{"compound": "non-crystalline (Al2O3)0.408(SrO)0.31(HfO2)0.282", "method": "r2SCAN+rVV10", "remark": "a learned potential made the glass", "harmonic phonon specific heat at 500 K [J/g·K]": 0.569, "harmonic phonon specific heat at 600 K [J/g·K]": 0.593}
{"compound": "a-Fe62Mo10W8B20 (at.%)", "method": "r²SCAN", "remark": "a learned potential made the glass", "density [g/cm³]": 8.99}